Within HSE, ZnMg2CdSeTe3 (Amm2) is found to have a softest optical mode frequency at q = 0 (negative if unstable) of 32.20 cm⁻¹.
Zn4Cu2Au4ZrHf (C2/m) was studied in GGA-PBEsol, where its volume per atom equals 16.0 Å³ per atom.